DFT results

* bare β-Ga2O3(010), surface Ga atom (bonded to 3 O, and to O of the adsorbate; 0.4 Å below the adsorbate-free surface's top heavy atom) beside intact adsorbed HCOOH, coverage 0.73 per nm²: PBEsol ΔSCF on r2SCAN+rVV10 geometries (remark: its lab check passed, but had no case like this; the surface is metastable, as it has a lower form; at best metastable, as a reacted form is lower; a bond of the surface opens) core-level Ga 2p3/2 binding-energy shift (relative to the substrate's own line) 0.28 eV